DFT results

Formula	Symmetry	Case	Method	Result
HfTa2NbC4	R3m	-	DFT (r2SCAN)	cell parameter a 3.186 Å; lattice parameter c 31.27 Å
CuRh2Se4	I41/amd	-	DFT (r2SCAN)	cell parameter a 7.285 Å; lattice parameter c 10.32 Å
1T-niobium disulfide	P-3m1	Ru substituting for Nb (Ru_Nb), 1 out of 9	r²SCAN+D3(BJ)	cell parameter a 3.357 Å; lattice parameter c 5.906 Å; average distance from the dopant site to its 6 nearest neighbors 2.440 Å; relative change in mean atomic volume -0.429 %
Mg2Rh2Si	P4/mbm	-	DFT (r2SCAN)	cell parameter a 6.086 Å; lattice parameter c 4.302 Å
indium niobate	P2/c	Mn substituting for In (Mn_In), 1 out of 4	DFT (r2SCAN)	cell parameter a 4.809 Å; unit-cell edge length b 5.776 Å; lattice parameter c 5.099 Å; average distance from the dopant site to its 6 nearest neighbors 2.052 Å; relative change in mean atomic volume -2.439 %
Ag2Cu	P4/nmm	-	DFT (r2SCAN)	cell parameter a 2.891 Å; lattice parameter c 11.02 Å; ρ 10.07 g/cm³; ⟨d_NN⟩ 2.675 Å; shortest interatomic distance d_min 2.450 Å
Au2Ag	Cmcm	-	DFT (r2SCAN)	cell parameter a 4.136 Å; unit-cell edge length b 12.26 Å; lattice parameter c 4.125 Å; ρ 15.93 g/cm³; ⟨d_NN⟩ 2.897 Å; shortest interatomic distance d_min 2.888 Å
GeSiCSn	I212121	B substituting for C (B_C), 1 out of 8	DFT (r2SCAN)	cell parameter a 5.179 Å; unit-cell edge length b 5.331 Å; lattice parameter c 10.50 Å; average distance from the dopant site to its 2 nearest neighbors 2.028 Å; relative change in mean atomic volume 1.082 %